DFT results

formula	case	functional	remark	bulk-normalized out-of-plane polarization at the film's midplane [%]
short-circuited Ir(111)/HfO₂(111)/Ir(111) capacitor with the film in the ferroelectric Pca2_1 phase	monodomain ferroelectric 6 cation layers thick, fcc Ir strained to be commensurate with it, sharp interfaces, zero of polarization at cubic fluorite	r2SCAN+rVV10	not checked against measurements	104
short-circuited TaN(111)/Pca2_1-Hf₀.₅Zr₀.₅O₂(001)/TaN(111) heterostructure with each electrode terminated by its Ta plane	thickness: 6 cation planes, alloy: ordered, electrodes: TaN (B1) strained to the film, model: abrupt single-domain, P reference: cubic fluorite	r2SCAN+rVV10	not checked against measurements; the film is so thin that its interfaces distort its middle; an electrode reconstructed	115
short-circuited TiB₂(0001)/Pca2_1-Hf₀.₅Zr₀.₅O₂(001)/TiB₂(0001) heterostructure with each electrode terminated by its Ti plane	8-cation-plane slab with ordered cations, TiB₂ in the AlB₂ structure epitaxially strained to the slab, atomically abrupt contacts, no domain walls, zero of polarization at cubic fluorite	r2SCAN+rVV10	not checked against measurements; a band edge is near the Fermi level in r2SCAN+rVV10, so carriers may spill into the film	88
short-circuited Ru(0001)/Pca2_1-HfO₂(001)/Ru(0001) heterostructure	film thickness: 8 cation planes, electrodes: hcp Ru strained to the film, interfaces: abrupt, single domain, P reference: cubic fluorite	r2SCAN+rVV10	not checked against measurements; the electrode is strained by up to 6.4%	107
w-AlN(0001) capacitor with NbO₂-terminated SrNbO₃(001) electrodes under short-circuit boundary conditions	8 cation layers thick, cubic perovskite SrNbO₃ strained to match the film, single domain with abrupt interfaces	r2SCAN+rVV10	not checked against measurements; the electrode is strained by up to 5.7%; an electrode reconstructed	99
short-circuited Ir(111)/ZrO₂(111)/Ir(111) capacitor with the film in the ferroelectric Pca2_1 phase	monodomain ferroelectric 6 cation layers thick, fcc Ir strained to be commensurate with it, sharp interfaces, zero of polarization at cubic fluorite	r2SCAN+rVV10	not checked against measurements	109
short-circuited CoAl(110)/wurtzite AlN(0001)/CoAl(110) capacitor	8-cation-layer film, CoAl electrodes (CsCl structure) strained to the film's lattice, monodomain, sharp interfaces	r2SCAN+rVV10	not checked against measurements	101
NbN/ZnO/NbN stack in short circuit ((0001)-oriented wurtzite film, N-terminated (111) electrodes)	single-domain film of 8 cation layers, sharp interfaces, rocksalt NbN electrodes strained to the film lattice	r2SCAN+rVV10	not checked against measurements; an electrode reconstructed; carriers spilled into the film in r2SCAN+rVV10, so barriers and fields reflect a pinned band edge, not the interface	101
a shorted capacitor of polar (Pca21) HfO2 (001) between Nb(110) electrodes	8 cation planes thick, bcc Nb strained to fit the film, abrupt single-domain model, polarization counted from cubic fluorite	r2SCAN+rVV10	not checked against measurements	106
short-circuited Mo(110)/Pca2_1-Hf₀.₅Zr₀.₅O₂(001)/Mo(110) heterostructure	8 cation planes thick, ordered alloy, bcc Mo strained to fit the film, abrupt single-domain model, polarization counted from cubic fluorite, with 1/2 O removed and 1/2 F added for each outermost cation at its top interface, polarized away from the top interface	r2SCAN+rVV10	not checked against measurements	99
a shorted capacitor of polar (Pca21) Hf0.5Zr0.5O2 (001) between W(110) electrodes	8 cation planes thick, ordered alloy, bcc W strained to fit the film, abrupt single-domain model, polarization counted from cubic fluorite	r2SCAN+rVV10	not checked against measurements	107
short-circuited TiN(111)/Pca2_1-Hf₀.₅Zr₀.₅O₂(001)/TiN(111) heterostructure with each electrode terminated by its Ti plane	ordered alloy slab spanning 8 cation planes, NaCl-structure TiN constrained to the film's in-plane lattice, one domain, abrupt interfaces, 1/2 extra oxygen per outermost cation at the top interface, P referenced to cubic fluorite and pointing away from that interface	r2SCAN+rVV10	not checked against measurements; the film became distorted at an interface	94
w-AlN(0001) capacitor with LaO-terminated LaNiO₃(001) electrodes under short-circuit boundary conditions	8 cation layers thick, cubic perovskite LaNiO₃ strained to match the film, single domain with abrupt interfaces	r2SCAN+rVV10	not checked against measurements; an electrode reconstructed; a band edge is near the Fermi level in r2SCAN+rVV10, so carriers may spill into the film	89
short-circuited VN(111)/Pca2_1-HfO₂(001)/VN(111) heterostructure with each electrode terminated by its N plane	8 cation monolayers, rocksalt VN epitaxially strained to the ferroelectric, atomically sharp interfaces, monodomain, P referenced to the Fm-3m fluorite phase	r2SCAN+rVV10	not checked against measurements; an electrode reconstructed	132
wurtzite-phase Al₀.₆₇Sc₀.₃₃N(0001) layer between two platinum (111) contacts held at the same potential	8 cation planes thick, ordered alloy with zigzag chains of the rarer cation, fcc Pt strained to fit the film, abrupt single-domain model, with 2/3 N added for each outermost cation at its top interface, polarized away from the top interface	r2SCAN+rVV10	not checked against measurements; an electrode reconstructed	99
T-phase (P4mm) PbTiO₃ (001) layer between two grounded Pt (001) contacts	16 cation planes thick, ending in TiO2 below and PbO above, fcc Pt strained to fit the film, abrupt single-domain model, polarized away from the top interface	r2SCAN+rVV10	not checked against measurements; a band edge is near the Fermi level in r2SCAN+rVV10, so carriers may spill into the film	80
short-circuited MoN(0001)/GaN(0001)/MoN(0001) capacitor with a wurtzite film and Mo-terminated electrodes	8 cation planes thick, NiAs-type MoN strained to fit the film, single domain	r2SCAN+rVV10	not checked against measurements; an interface reacted; carriers spilled into the film in r2SCAN+rVV10, so barriers and fields reflect a pinned band edge, not the interface	101
a shorted capacitor of wurtzite AlN (0001) between Cu(001) electrodes	8 cation planes thick, fcc Cu strained to fit the film, abrupt single-domain model	r2SCAN+rVV10	not checked against measurements; the electrode is strained by up to 6.4%	98
a shorted capacitor of polar (Pca21) ZrO2 (001) between NiO2-ended LaNiO3(001) electrodes	8 cation planes thick, cubic perovskite LaNiO3 strained to fit the film, abrupt single-domain model, polarization counted from cubic fluorite	r2SCAN+rVV10	not checked against measurements; the electrode is strained by up to 5.7%; an electrode reconstructed; carriers spilled into the film in r2SCAN+rVV10, so barriers and fields reflect a pinned band edge, not the interface	95
a shorted capacitor of tetragonal (P4mm) PbZr0.5Ti0.5O3 (001) between Pt(001) electrodes	17 cation planes thick, ending in PbO, ordered alloy, fcc Pt strained to fit the film, abrupt single-domain model	r2SCAN+rVV10	not checked against measurements	97
a shorted capacitor of wurtzite AlN (0001) between Si-ended CoSi2(111) electrodes	8 cation planes thick, fluorite-type CoSi2 strained to fit the film, abrupt single-domain model	r2SCAN+rVV10	not checked against measurements; an electrode reconstructed	101
T-phase (P4mm) KNbO₃ (001) layer between two grounded Al (001) contacts	17 cation planes thick, ending in NbO2, fcc Al strained to fit the film, abrupt single-domain model	r2SCAN+rVV10	not checked against measurements; carriers spilled into the film in r2SCAN+rVV10, so barriers and fields reflect a pinned band edge, not the interface	94
a shorted capacitor of tetragonal (P4mm) BaTiO3 (001) between Au(001) electrodes	17 cation planes thick, ending in BaO, fcc Au strained to fit the film, abrupt single-domain model	r2SCAN+rVV10	not checked against measurements	82
a shorted capacitor of polar (Pca21) Hf0.5Zr0.5O2 (001) between Ag(111) electrodes	8 cation planes thick, ordered alloy, fcc Ag strained to fit the film, abrupt single-domain model, polarization counted from cubic fluorite	r2SCAN+rVV10	not checked against measurements	110
CoSi₂/GaN/CoSi₂ stack in short circuit ((0001)-oriented wurtzite film, Si-terminated (111) electrodes)	8-cation-layer film, CaF2-type CoSi₂ strained to the film lattice, abrupt monodomain model	r2SCAN+rVV10	not checked against measurements; an electrode reconstructed; a band edge is near the Fermi level in r2SCAN+rVV10, so carriers may spill into the film	102
short-circuited metal-ferroelectric-metal capacitor of P4mm KNbO₃(001) with SrO-terminated SrIrO₃(001) as the metal	film: 17 cation layers, termination: NbO₂, electrodes: SrIrO₃ (cubic perovskite) strained to the film, model: abrupt single-domain	r2SCAN+rVV10	not checked against measurements; carriers spilled into the film in r2SCAN+rVV10, so barriers and fields reflect a pinned band edge, not the interface	73
TaC/AlN/TaC stack in short circuit ((0001)-oriented wurtzite film, C-terminated (111) electrodes)	single-domain film of 8 cation layers, sharp interfaces, rocksalt TaC electrodes strained to the film lattice	r2SCAN+rVV10	not checked against measurements	103